Al2Ga3InP6 in P3m1 by SevenNet-0 (machine-learned potential) → formation enthalpy -0.45 eV per atom
Ni2Sr3O5 in Immm by rigid-ion Morse (force field) (remark: doubtful: it relaxed to a cell whose proportions differ from the given one's by over 8%) → mean atomic volume 14.6 A^3/atom
GeTiCSn in R3m by rVV10 → formation enthalpy 0.23 eV per atom
SnGe in P63mc by AM05 → formation enthalpy 0.04 eV per atom
delafossite AlCuO2 in R-3m by DFT (LDA) → calculated band gap 1.82 eV
Hf2PbBaO6 in P4/mmm, at 2.5 GPa by MACE-MPA-0+D3(BJ) (machine-learned potential) → mean atomic volume 14.2 A^3/atom
HfTiO4 in Pmn21, -1.5% uniaxial strain along [010] by DFT-PBEsol → strain energy 0.901 meV/atom, axial stress under uniaxial loading (tensile positive) -0.961 GPa
Bi2Te3 in R-3m, -1.2% biaxial strain in the (0001) plane by PBE+D3(BJ) → frequency of the lowest Γ-point optical mode (negative values denote imaginary frequencies) 42.14 1/cm
Ga6N3P2As in P3m1 by DFT (LDA) → mean atomic volume 15.6 A^3/atom
tetragonal WSi2, -2% uniaxial strain along [001] by DFT-PBE → density of states within about 0.2 eV of the Fermi energy 0.079 states/eV per atom
AlB3N4 in Imm2, at 1 GPa by r2SCAN+D3(BJ) → average electron effective mass 0.65 m_0
In6AgAu in R-3m, on the lattice of AuAgHg6 by DFT-PBE → mean nearest-neighbour (NN) spacing 2.927 angstrom, mean In-site bond distance (CN = 6) 3.052 angstrom
SrSeO4 in F-43m, on the lattice of BaSeO4 by revPBE+D3(BJ) → calculated band gap 2.95 eV
ZnAl4 in R-3m by PET-OMat-S (machine-learned potential) → mean atomic volume 16.2 A^3/atom
Zn3MgS2Se2 in P3m1 by HSE06@PBE → calculated direct band gap 2.852 eV
OsPAs in Pmn21, at 8 GPa by DFT-PBE → length of lattice vector a 2.944 angstrom, b-axis lattice constant 5.256 angstrom, c lattice constant 6.027 angstrom, density ρ 10.55 g/cm^3, mean nearest-neighbour (NN) spacing 2.331 angstrom, shortest Os nearest-neighbour distance 2.319 angstrom
AlScO3 in Imma by rigid-ion Morse (force field) → frequency of the lowest Γ-point optical mode (negative values denote imaginary frequencies) 115.7 1/cm
AlIn3N4 in Pm, -3% biaxial strain in the (001) plane by DFT (r2SCAN) → length of lattice vector a 5.390 angstrom, b-axis lattice constant 3.315 angstrom, c lattice constant 6.128 angstrom, density ρ 6.483 g/cm^3, mean nearest-neighbour (NN) spacing 2.001 angstrom, shortest N nearest-neighbour distance 1.856 angstrom
CdZnO2 in P3m1 by hybrid DFT (HSE06) → calculated band gap 1.45 eV
PdSe2 in Pa-3, +4.5% biaxial strain in the (001) plane, other dimensions held by vdW-DF-cx → density of states within about 0.4 eV of the Fermi energy 0.600 states/eV per atom
Zn3HgS4 in Pm, +3% biaxial strain in the (010) plane, other dimensions held by DFT (r2SCAN) (remark: without LO-TO splitting) → highest Γ-point phonon frequency 312 1/cm
TaTiLaO6 in Pna21, -2.25% biaxial strain in the (001) plane by TPSS → directionally averaged hole effective mass (harmonic mean) 2.009 m_0
β-In2Se3 in R-3m by PBE+D3(BJ) → second-order elastic constant C44 15.65 GPa, isotropic Poisson ratio (VRH) 0.274
GeSi2C2 in R3m, at 1.5 GPa by rev-vdW-DF2 → length of lattice vector a 2.899 angstrom, c lattice constant 52.34 angstrom, density ρ 3.996 g/cm^3, mean nearest-neighbour (NN) spacing 1.907 angstrom, shortest Si nearest-neighbour distance 1.812 angstrom, longest center-to-vertex distance in the Si coordination polyhedron 1.961 angstrom
La3Ti2AlO9 in P4/mmm by DFT (r2SCAN) (remark: doubtful: it includes the strain energy of another functional's geometry) → formation enthalpy -3.51 eV per atom
Ni2FeMn in P4/mmm by RPBE → magnetic moment 0.00 Bohr magnetons per atom
ScInSe2Te in R3m by PBE+D3(BJ) → density ρ 5.633 g/cm^3, mean nearest-neighbour (NN) spacing 2.751 angstrom, length of lattice vector a 3.998 angstrom, c lattice constant 28.45 angstrom, mean In-site bond distance (CN = 6) 2.902 angstrom
WSe3 in Pm-3m by DFT-PBE (remark: without LO-TO splitting) → highest Γ-point phonon frequency 226 1/cm
Ti2Ba3O7 in Fmm2 by DFT-PBEsol → length of lattice vector a 5.642 angstrom, b-axis lattice constant 21.11 angstrom, c lattice constant 5.648 angstrom, density ρ 6.119 g/cm^3, mean nearest-neighbour (NN) spacing 2.133 angstrom
NbTi2N3 in P-3m1, +0.75% uniaxial strain along [0001] by LDA (VWN) → density of states within about 0.2 eV of the Fermi energy 0.451 states/eV per atom
Ge5SnN8 in Pm, +0.5% biaxial strain in the (100) plane by DFT-PBE (remark: doubtful) → directionally averaged hole effective mass (harmonic mean) 8.450 m_0
MoTiSe4 in P-6m2, +2% uniaxial strain along [0001] by PBE+D3(BJ) (remark: doubtful) → density of states within about 0.2 eV of the Fermi energy 0.216 states/eV per atom